Simulation summary

Calculations on the ligand substitution [Pb(C$_2$H$_3$N$_3$)(H$_2$O)$_5$]²⁺ + C$_2$H$_3$N$_3$ ⇄ [Pb(C$_2$H$_3$N$_3$)$_2$(H$_2$O)$_3$]²⁺ + 2 H$_2$O in aqueous medium (ligand, in any protonation state: 1,2,4-triazole) with r2SCAN-D4/SMD//B3LYP-D4 with 12 explicit outer waters (remark: the same calculation in ωB97M-V/SMD missed its lab check; the method's mean absolute error on like measurements is 2.9 log units) yield a log10 of the binding constant at 25 °C of -0.3.

Calculations on the ligand transfer F* + SiCl4 → Cl* + SiFCl3, which hands Cl to a top Zr atom (originally bonded to 5 F and 3 O; already with 1 Cl in place of as many F) on fluorinated m-ZrO$_2$($\bar{1}$11), F areal density 18.0 × 10¹⁴ cm⁻² (lateral cell area of 1.33 nm²) with rev-vdW-DF2//r2SCAN+rVV10 (remark: not checked against measurements; the starting surface has a lower form; the surface is metastable, as it has a lower form) yield an adsorption energy before reaction (negative if bound) of -0.35 eV, a reaction energy (from the separated reactants to the adsorbed products, before desorption) of 0.38 eV and a reaction energy (from the separated reactants to the separated products, in the surface's lowest form found) of 0.06 eV.

Calculations on the (Na$_{\mathrm{Zn}}$ + Ag$_{\mathrm{Zn}}$) complex in zincite (zinc oxide) (charge -1, spin 1/2, about Cs symmetry, nucleus: O with 2 Zn at 1.92 Å, 1 Ag at 2.02 Å and 1 Na at 2.25 Å, 2.02 Å from the atom with the most spin) with r2SCAN on HSE06 geometries (remark: sensitive to the k-mesh; in a test radical the isotropic part was over 25% off the all-electron value) yield an isotropic ¹⁷O hyperfine coupling a of -42.5 MHz and an axial ¹⁷O hyperfine coupling b (A∥ = a + 2b) of -39.9 MHz.

With r2SCAN ΔSCF on HSE06 geometries, we obtain for a Si atom (bonded to 1 F at 1.58 Å, 2 O at 1.64 to 1.66 Å and 1 N at 1.76 Å; bonded to the added F; 2.5 Å into the amorphous Si4O5N2 from the interface) at an O vacancy with added 2 F (charge 0; 1.5 Å into the amorphous Si4O5N2 from the interface) in a stack of Si4O5N2 on Si(001) (remark: atoms' shifts narrowly missed their lab check; one small model of the interface; the frozen core made Si's shifts 12% too large in test molecules; includes this model's interface dipole) a core-level Si 2p binding-energy shift (relative to the mean line inside the Si without the defect) of 4.43 eV.

With HSE06, we obtain for interstitial H near the Si$_3$N$_4$/GaN interfaces on both polar faces (interface 1: amorphous Si$_3$N$_4$ on the (0001) Ga-terminated face of GaN, site 2.7 Å into the Si$_3$N$_4$, bonded to 1 N at q = +2, to 1 Si at q = -1) (remark: one site in one model; a metastable level; the H stays a proton, with its electrons on the stack's own atoms; its depth differs with its charge; this method missed its lab check; includes rebonding) a vertical level above valence band of GaN (charge -1 to 0) of 0.63 eV, a relaxation energy after the vertical transition (charge -1 to 0) of 1.96 eV and a mass-weighted displacement ΔQ between the charge states (0/-1) of 8.0 amu^½ Å.

With HSE06-D3(BJ)//r2SCAN+rVV10 with a CCSD(T) cluster correction, we obtain for the reaction N-Zr(NH2)(NMe2)2* + NH3 → N-Zr(NH2)2(NMe2)* + HNMe2 (co-reactant's ligand exchange; following N-H* + Zr(NMe2)4 → N-Zr(NMe2)3* + HNMe2 and then N-Zr(NMe2)3* + NH3 → N-Zr(NH2)(NMe2)2* + HNMe2; the grafted Zr is bonded to one NH and one NH2 of the surface) on β-Si$_3$N$_4$(0001) surface with 6.0 NH$_2$/nm² and 6.0 NH/nm² (periodic cell with a 1.50 nm² cross section) (remark: not checked against measurements; includes a rearrangement of the surface) an adsorption energy before reaction (negative if bound) of -0.54 eV.

With rev-vdW-DF2, we obtain for the band of the antisymmetric N-C stretch of CH3 bonded to N (one mode per cell) at the reacting site after the step SiMe3(NMe2) → SiMe3* + NMe2* on bare AlN(10$\bar{1}$0) (lateral cell size 0.9 nm²) (remark: the product may have lower forms) a harmonic wavenumber of 1143 cm-1.

With r2SCAN+rVV10, we obtain for adsorbed MoCl$_5$ on clean GaN(10$\bar{1}$0) (molecularly adsorbed at 1.01 per nm²) (remark: partly dissociated, with a bond stretched by over 18%; at best metastable, as a reacted form is lower in r2SCAN+rVV10) a shortest bond from adsorbate Cl to surface Ga of 2.25 Å, a shortest bond from adsorbate Mo to surface N of 2.24 Å and a largest change in Mo-Cl bond length on adsorption of 0.438 Å.

With r2SCAN, we obtain for diffusion of the pair of substitutional Cl and a vacancy on Si sites along the Σ11 (113)[1-10] symmetric tilt grain boundary in fluorite NiSi2 (remark: not checked against measurements) a migration barrier (along [1-10]) of 1.74 eV, a migration barrier (along [33-2]) of 2.49 eV, a migration barrier in the easiest direction minus the bulk's of -0.06 eV and a migration barrier in the easiest direction minus the bulk's, plus the segregation energy of -1.09 eV.

With DD-PBE0 on HSE06 geometries, we obtain for Mg on Si's site next to interstitial O in 4H-SiC (P63mc) (4H polytype, charge -1, spin 1/2, on the quasi-cubic site of Si, about Cs symmetry, nucleus: Si with 1 O at 1.63 Å and 3 C at 1.84 to 1.85 Å, 2.63 Å from the atom with the most spin) (remark: the isotropic part lacks core polarization) an isotropic ²⁹Si hyperfine coupling a of -58.3 MHz and an axial ²⁹Si hyperfine coupling b (A∥ = a + 2b) of -4.23 MHz.

With LAK on r2SCAN geometries, we obtain for H-substituted In$_2$O$_3$ (Ia-3, 1.04% of O atoms replaced, dopant density 4.8×10²⁰ cm⁻³) (periodic charge-neutral doping, pristine r2SCAN lattice constants, SOC not included) (remark: not checked against measurements) a shift on doping of the lowest level into which the valence band edge splits of -0.141 eV, a spectral weight of the lowest level into which the valence band edge splits of 8 %, a shift on doping of the second-lowest level into which the valence band edge splits of -0.002 eV and a spectral weight of the second-lowest level into which the valence band edge splits of 90 %.

Calculations on the homogeneous gas-phase protolytic reaction between TiFI3 and HI producing TiI4 and HF with transition-state theory with Eckart tunneling on PBE0-D3(BJ)//ωB97X-D3(BJ) (remark: the same calculation in ωB97M-V missed its lab check on rates) yield a log10 of the rate constant in cm³ molecule⁻¹ s⁻¹ (100 °C, high-pressure limit) of -21.9, a log10 of the rate constant in cm³ molecule⁻¹ s⁻¹ (200 °C, high-pressure limit) of -20.2, a log10 of the rate constant in cm³ molecule⁻¹ s⁻¹ (300 °C, high-pressure limit) of -19.0 and a log10 of the rate constant in cm³ molecule⁻¹ s⁻¹ (400 °C, high-pressure limit) of -18.2.

With rev-vdW-DF2, we obtain for an ordered monolayer of the carboxylic acid C7H6O2 (R-COOH → RCOO* + ½ H2, R = phenyl) on clean niobium (110) surface (remark: not checked against measurements; a small difference, which magnifies errors; at one density or more, a carboxylate has bent over, and binds through its carbon too) a reaction energy per added molecule (on going from 3.72 to 4.34 per nm², negative if favourable) of -3.4 eV and a reaction energy per added molecule (on going from 4.34 to 5.21 per nm², negative if favourable) of -1.0 eV.

Calculations on Ni on B's site in cubic BAs (F-43m) (charge +1, no free-carrier scattering, 1e20 defects/cm³) with r2SCAN + T-matrix and Boltzmann transport (remark: this method missed its lab check on dopants that give free carriers; rough, as its electronic state depends on the k-points) yield a lattice thermal conductivity at 200 K of 107 W/(m K), a lattice thermal conductivity at 400 K of 77.4 W/(m K) and a lattice thermal conductivity at 600 K of 65.3 W/(m K).

Calculations on a free-standing TiO$_2$(110) thin film (rutile, P42/mnm, 6 cation layers) (2×1 cell, bare, 2 Y on Ti sites and 1 O vacancy per 38 Å² cell, dopants in the outermost cation layer) with r2SCAN+rVV10 (remark: not checked against measurements; includes a lasting rearrangement of the host) yield a solution energy (taking up bixbyite Y2O3 and giving off rutile TiO2) of 0.375 eV per Y and a change on doping in the vacuum-level step (face near the dopants minus far face) of -0.58 eV.

Calculations on a C atom (bonded to 3 H and Si; one of 2 alike) of intact adsorbed SiMe2(NMe2)2 on hydroxylated anatase TiO2(001), with 4.7 terminal OH per nm² (coverage 0.78 per nm²) with r2SCAN ΔSCF on r2SCAN+rVV10 geometries (remark: its lab check passed, but had no case like this; the real surface's full reconstruction is left out; at best metastable, as a reacted form is lower) yield a core-level C 1s binding energy (from the vacuum level of the adsorbate-free surface, calibrated to one measured line) of 289.20 eV.

With PBEsol, we obtain for the band of the Mo-Cl stretch of Cl bonded to Mo (mixed with the Ru-O stretch of O bonded to Mo and Ru; one mode per cell) at the reacting site before the step MoO2Cl* → MoO2* + Cl* (earlier: MoO2Cl2 dissociates at its bond to Cl) on bare Ru(0001) (1.0 nm² cell) (remark: not checked against measurements) an infrared intensity (per cell, field normal to the surface) of 13 km/mol.

With RPBE on r2SCAN geometries, we obtain for Ru solute in cubic rhodium aluminide (Pm$\bar{3}$m) (element-rich limits at μ$_i$ = μ$_i$(pure element) or where a vacancy formation energy reaches zero, other compounds neglected) (remark: the same calculation in r2SCAN missed its lab check) an equilibrium activation energy of diffusion by Rh vacancies, from its most stable site (Rh-rich) of 5.33 eV and an equilibrium activation energy of diffusion by Rh vacancies, from its most stable site (Al-rich) of 3.75 eV.

Calculations on a single cobalt adatom on Cu(111) whose surface layer is a quarter Zr with r2SCAN+rVV10 (remark: this method missed its lab check on metal adatoms; functionals disagree on its spin; the added element's arrangement is assumed; one such structure, met by chance) yield an adsorption energy from the free atom, once it has entered or rearranged the surface of -4.203 eV.

Calculations on the etch step (*O)2SiF2 + Cl2(g) → (*O)SiClF2 + *OCl (Cl2 breaking the Si-O back bond; once the site has reacted with 1 HF) on amorphous SiO$_2$ terminated with free OH groups at 1.4 per nm² (Si site, starting coordination 2 F (1.58, 1.58 Å) + 2 O (1.59, 1.61 Å), rupture of the 1.61 Å bond, lateral cell area 1.45 nm²) with r2SCAN+rVV10 (remark: not checked against measurements; one patch of a glass that a learned potential made; one site of one small amorphous model; the surface is metastable, as it has a lower form) yield an adsorption energy before reaction (negative if bound) of -0.38 eV.

With r2SCAN, we obtain for a Ga atom (neighbours O at 1.90, 1.93, 2.04, 2.05, 2.10 and 2.12 Å; nearest metal Ga at 2.87 Å; 2.66 Å from the defect) at interstitial H (charge +1; as a hydroxyl; nearest metals Ga at 2.3 Å, Ga at 2.6 Å, Ga at 2.7 Å, Ga at 2.7 Å and Ga at 2.9 Å) in amorphous Ga$_2$O$_3$ (remark: such values missed their lab check; a learned potential made the glass) a quadrupole coupling C_Q of ⁷¹Ga of 9.1 MHz and a field-gradient asymmetry η of 0.75.

With HSE06-D3(BJ)//r2SCAN+rVV10, we obtain for the ligand transfer F* + SiCl3(CH3) → Cl* + SiFCl2(CH3), which hands Cl to a top Al atom (originally bonded to 5 F) on surface site with coordination number 5 on α-AlF$_3$(01$\bar{1}$2) (lateral cell area of 1.92 nm²) (remark: not checked against measurements; the ligand ends on another atom) a reaction energy (from the separated reactants to the separated products) of -0.17 eV and a desorption energy of the gaseous product of 0.48 eV.

Calculations on the (W$_{\mathrm{Hf}}$ + Sn$_{\mathrm{Hf}}$) complex in monoclinic hafnium oxide (charge -1, spin 1/2, about C1 symmetry, nucleus: O with 1 W at 2.12 Å, 2 Hf at 2.14 to 2.21 Å and 1 Sn at 2.38 Å, 2.12 Å from the atom with the most spin) with DD-PBE0 on HSE06 geometries (remark: this charge is never the stable one; may be spin-contaminated) yield an isotropic ¹⁷O hyperfine coupling a of 51.7 MHz, an axial ¹⁷O hyperfine coupling b (A∥ = a + 2b) of 8.83 MHz, a quadrupole coupling eQVzz/h of ¹⁷O of -1.63 MHz and a net spin on the atom (in its Voronoi cell) of -0.023 electrons.

With r2SCAN, we obtain for Zn on Si's site in IrSi (Pnma) (rich limits set by the pure elements or spontaneous vacancies, ignoring other compounds) (remark: not checked against measurements) a solution energy (Ir-rich, Zn from bulk Zn) of 0.17 eV and a solution energy (Si-rich, Zn from bulk Zn) of 1.64 eV.